Task: estimate the r²SCAN result for LuNi2O6Ta (R3, #146) (remark: doubtful).
Answer: hole effective mass (harmonic mean over directions) 3.982 m₀

Q: What does LDA give for lead molybdenum oxide (PbMoO4) (I4_1/a, #88) (16 GPa)?
A: The hole effective mass (harmonic mean over directions) is 0.834 m₀.

Task: estimate the rev-vdW-DF2 result for LiCdCl3 (C2/m) (remark: doubtful).
Answer: hole effective mass (harmonic mean over directions) 1.411 m₀

Q: What does r²SCAN give for Rb2TlPO4 (Imm2) (remark: doubtful)?
A: The hole effective mass (harmonic mean over directions) is 1.711 m₀.

Task: estimate the HSE06 result for orthorhombic perovskite potassium metaniobate ([001]–[100] shear strain: +4.5%) (remark: doubtful).
Answer: hole effective mass (harmonic mean over directions) 1.514 m₀

Q: What does rev-vdW-DF2 give for Mo2ReTe8V (Imm2, #44) (biaxially strained by +1% in the (010) plane)?
A: The hole effective mass (harmonic mean over directions) is 1.645 m₀, the ΔE vs. the undeformed cell is 2.224 meV atom⁻¹ and the average in-plane stress (tensile positive) is 1.430 GPa.

Task: estimate the SCAN result for HfS7SeSn3 (R3m, #160).
Answer: hole effective mass (harmonic mean over directions) 1.219 m₀

Q: What does r²SCAN give for Ag2SSe2Zr (Cmc2_1, #36) (remark: doubtful)?
A: The hole effective mass (harmonic mean over directions) is 0.868 m₀.

Task: estimate the rev-vdW-DF2 result for CCl2F3I (Cmce) (-1.2% uniaxial strain along [001]).
Answer: hole effective mass (harmonic mean over directions) 1.427 m₀

Q: What does PBEsol give for SrCu2O2 (I41/amd)?
A: The hole effective mass (harmonic mean over directions) is 0.685 m₀.

Task: estimate the rVV10 result for C6H10INPbS2 (P-1, #2).
Answer: hole effective mass (harmonic mean over directions) 1.631 m₀

Task: estimate the LDA result for carbon dioxide (CO2) (P4_2/mnm, #136) (2 GPa) (remark: doubtful).
Answer: hole effective mass (harmonic mean over directions) 2.193 m₀